BaIr2Sn2 [P4/nmm], (100) surface, 4.5 Å film | r2SCAN+D3(BJ)-ATM | calculated band-gap energy: 0.00 eV
Au₂Ca₄Sr [#11], (100) slab, 7.6 Å slab | HSE12s+SOC | calculated band-gap energy: 0.00 eV
AgZnPO4 [I-4], (100) surface, 7.7 Å film | DFT (PBEsol) | calculated band-gap energy: 2.08 eV
SnNiBa [#198] | r2SCAN meta-GGA | calculated band-gap energy: 0.00 eV
Al₄CoIr₂ [#166] | HISS+SOC | calculated band-gap energy: 0.00 eV
potassium tetrafluoropalladate(II) [#12], (110) slab, 10.0 Å slab | HSE06 hybrid DFT | calculated band-gap energy: 4.26 eV
Hf3RhCu2 [P4/mmm], (110) surface, 9.2 Å film | r2SCAN meta-GGA | calculated band-gap energy: 0.00 eV
BiAuO₂ [#11], (110) slab, 9.2 Å slab | r2SCAN meta-GGA | calculated band-gap energy: 1.71 eV
Sc₄SiPS₂ [#119], (100) slab, 7.9 Å slab | r2SCAN meta-GGA | calculated band-gap energy: 0.00 eV
ReWS₄ [#8] | r2SCAN+D3(BJ) | calculated band-gap energy: 0.00 eV
Mo₂ZrSe₄Te₂ [#8], freestanding sheet, 2 layers thick | HSEsol | calculated band-gap energy: 0.00 eV
MoYN₃ [#40], (100) slab, 5.6 Å slab | r2SCAN meta-GGA | calculated band-gap energy: 1.51 eV
Au₈Pd, slab cut parallel to the (110) plane, ≈12-Å-thick layer, film plane {100} in the underlying cubic frame, outermost Au exchanged for Li | r2SCAN meta-GGA | calculated band-gap energy: 0.00 eV
AlMnSi [#129], (100) slab, 9.5 Å slab | HSE06 hybrid DFT | calculated band-gap energy: 0.00 eV
delta-phase Zr₃Y₄O₁₂, (101̄1) slab, 9.6 Å slab | DFT (PBEsol) | calculated band-gap energy: 3.66 eV
ScZr2Co [Pnma], (100) surface, 12.3 Å film | HSE06 hybrid DFT | calculated band-gap energy: 0.00 eV